Compound & System & Method & Remark & Co 2p3/2 binding energy (referenced to the Fermi level, calibrated to one measured line) [eV] \\
\hline
clean Co(0001) surface & surface Co atom (bonded to 9 Co, and to Cl and Mo of the adsorbate; 0.2 Å above the adsorbate-free surface's top heavy atom) beside the adsorbed product of the step MoO2Cl2 → MoOCl2* + O*, adsorbate coverage of 1.19 per nm² & RPBE ΔSCF on r2SCAN+rVV10 geometries & its lab check passed, but had no case like this; its calibration, in a metal, may not carry over; the product may have lower forms; about the mean of a spin-split line & 778.16 \\
clean CoSi$_{2}$(111) with the surface stacking sequence Si/Co/Si & surface Co atom (bonded to 7 Si, and to Zr of the adsorbate; 0.6 Å below the adsorbate-free surface's top heavy atom; one of 3 alike) beside intact adsorbed Zr(NEtMe)4, adsorbate coverage of 0.91 per nm² & RPBE ΔSCF on r2SCAN+rVV10 geometries & its lab check passed, but had no case like this; its calibration, in a metal, may not carry over & 778.45 \\